MgBe2As2 (space group P-3m1), start: r²SCAN; GW (G0W0 from r2SCAN); calculated band gap: 1.42 eV
Ca2MnO3Cl (space group P4/nmm); r²SCAN; calculated band gap: 0.99 eV
ScMoNi6 (space group Pmm2); r²SCAN; calculated band gap: 0.00 eV
CuCoSe2Br4 (space group Cc); HSE; calculated band gap: 1.00 eV
ordered CsI0.75Cl0.25 (space group P4/mmm); HSE; calculated band gap: 4.93 eV
KSc(SO4)2 (space group C2/m); PBE0; calculated band gap: 7.34 eV
Ag2BaSiTe4 (space group I222); HSE; calculated band gap: 0.37 eV
AgI (space group Cm); HSEsol; calculated band gap: 1.38 eV; vs observed: AgI (phase not stated): band gap 2.8 eV (298 K)
NaSrAs (space group P-62m); HSEsol; calculated band gap: 1.57 eV
Li10Be2O7 (space group P-1); GGA-PBE; calculated band gap: 4.86 eV
Cs2PbF6 (space group P63mc); DD-r2SCANH with spin-orbit coupling; calculated band gap: 8.84 eV
BaHgCdBi2 (space group Pnma); r²SCAN; calculated band gap: 0.00 eV
PbSnMo2S6 (space group P1); HSE; calculated band gap: 0.61 eV
Na3BO3 (space group P-1), start: r²SCAN; GW (G0W0 from r2SCAN); calculated band gap: 6.52 eV
BaReO3N (space group P41); DD-r2SCANH with spin-orbit coupling; calculated band gap: 5.95 eV
BeP2O6 (space group P43212); PBE0; calculated band gap: 8.73 eV
CuGaBr4 (space group P-42c); DD-r2SCANH with spin-orbit coupling; calculated band gap: 4.31 eV
KMoSe2 (space group Cmmm), NSP calculation; r²SCAN; calculated band gap: 0.00 eV
RbLi6OsO6 (space group R-3m); r²SCAN; calculated band gap: 1.91 eV
Bi3Al2Te3I3Br6 (space group Cm); r2SCAN+D4; calculated band gap: 1.79 eV
Ag2BeSiS4 (space group I-4); HSE; calculated band gap: 3.39 eV
TiV2H4 (space group I4/mmm); r²SCAN; calculated band gap: 0.00 eV
Cs2Cu3SnF12 (space group R-3m); r2SCAN+rVV10; calculated band gap: 1.26 eV
CoMnIn2O6 (space group P21/c); r2SCAN+U; calculated band gap: 1.51 eV